Crystal & Symmetry & Case & Theory & Remark & Calculated band-gap energy [eV] & experiment \\
\hline
Ag2CaSnS4 & I-42m & - & HSEsol & - & 2.02 & - \\
yttrium orthoaluminate (YAlO3) & No. 11 & - & HSE06 & - & 6.01 & - \\
SnTe & Cmcm & - & rVV10 & doubtful: it relaxed to a cell whose proportions differ from the given one's by over 8% & 0.00 & SnTe (rock salt): band gap 0.18 eV (300 K, direct) \\
Mg5CdZn2O8 & P4/mmm & at 10 GPa & HSE06 & - & 2.69 & - \\
V4CuZn & No. 123 & - & HSE06 & - & 0.00 & - \\
FePdCu2 & No. 99 & -2% [100] uniaxial strain & PBEsol+DMFT & - & 0.00 & - \\
SrTiO3 & R-3c & - & HSE06 & - & 3.37 & SrTiO3 (cubic perovskite, Pm-3m): band gap 3.2 eV \\
InGaAlAs3 & P3m1 & - & r2SCAN0 & - & 1.92 & - \\
A15 V3Pt & Pm-3n & -0.75% uniaxial strain along [110] & r2SCAN & - & 0.00 & unstrained V3Pt (A15, Pm-3n): band gap 0 eV (a metal, no gap) \\
GaGeSe & No. 166 & - & optB86b-vdW & - & 0.00 & - \\
Au2AlGaS4 & No. 82 & at the lattice parameters of Ag2AlGaS4 & HSE06 & - & 1.46 & - \\
Nb5Ni & No. 65 & at a pressure of 15 GPa & r2SCAN & - & 0.00 & - \\
TiSi3C4 & No. 156 & - & r2SCAN & - & 1.20 & - \\
AgBS2 & No. 15 & (001)-plane biaxial strain: -3% & ωB97X & - & 7.25 & - \\
In2BNP2 & Cm & -2.25% uniaxial strain along [001] & HISS & - & 0.92 & - \\
Ga3Al2As4Sb & No. 160 & - & r2SCAN+D3(BJ) & - & 0.34 & - \\
Au2InAlSe4 & No. 82 & at the lattice parameters of Ag2InAlSe4 & HISS & - & 0.80 & - \\
AuGeTaO5 & No. 15 & - & HSE06 & - & 2.86 & - \\
Ba2AuO2Cl & No. 166 & - & HISS & - & 4.02 & - \\
lithium fluorosulfonate (LiSO3F) & No. 12 & under biaxial strain of +1.5% in the (001) plane, other dimensions fixed & rVV10 & - & 5.52 & - \\
Pb4CdSTe4 & No. 166 & (0001)-plane biaxial strain: +0.8% & HSE06 & - & 0.96 & - \\
Ru2Pt3Ag & No. 123 & - & LDA & - & 0.00 & - \\
perovskite gadolinium scandate & - & -3% [001] uniaxial strain & HISS & - & 7.12 & - \\
In2BiSbS6 & No. 31 & (100)-plane biaxial strain: +0.75% & evGW@r2SCAN & - & 2.61 & - \\
GeSn10C & No. 156 & - & M06-SX & - & 0.00 & - \\
Ba4GeS5 & I4 & at 2 GPa & HSE12 & - & 3.10 & - \\
Zr3S2Se4 & No. 146 & at a pressure of 0.5 GPa & HSE06+D3 & - & 1.19 & - \\
BaHfAs2 & R-3m & - & HSE06 & - & 0.00 & - \\
YAsTe & No. 129 & at a pressure of 1.5 GPa & HSE06 & - & 0.00 & - \\
BeZnS2 & No. 115 & at a pressure of 6 GPa & PBEsol & - & 2.76 & - \\
Co2HfGa & P4/mmm & - & HSE06 & - & 0.00 & - \\
Au2ZnCl4 & I-4 & - & HISS & - & 2.76 & - \\